First-principles data

one CH4 molecule on free-standing monolayer h-BN with a ten-atom hole (two fused rings) whose 8 rim atoms each carry one H, the relaxed defect's two sides differ, and one is called the upper, at the transition state for passing through by r²SCAN+rVV10 => height of its centre of mass above the sheet's mid-plane 0.12 Å, lateral distance of the center of mass from the defect center 0.24 Å, Bader charge of the molecule -0.01 e, shortest distance from the molecule's H to the sheet's H 1.89 Å, smallest separation between carbon in the molecule and hydrogen in the sheet 2.45 Å, smallest separation between hydrogen in the molecule and boron in the sheet 2.54 Å
one H2 molecule on free-standing monolayer 1H-WSe2 with one Se vacancy in the upper face, dissociated and chemisorbed by r²SCAN+rVV10 (remark: one such state, which may not be the lowest) => height of its centre of mass above the sheet's mid-plane 1.08 Å, lateral distance of the center of mass from the defect center 0.19 Å, Bader charge of the molecule's atoms together -0.69 e, smallest separation between hydrogen in the molecule and tungsten in the sheet 1.76 Å, H-H distance between the molecule's formerly bonded atoms 1.739 Å, greatest distance by which a membrane atom is displaced 0.21 Å